Calculated properties

According to HSE06 on r2SCAN geometries, an O atom (bonded to 1 Ga and 2 Zn at 1.84 to 1.97 Å) in InGaZnO4 (amorphous) (defect-free, quenched sample 3) (remark: such values missed their lab check; a learned potential made the glass) has an oxygen-17 quadrupolar coupling C_Q of 5.34 MHz.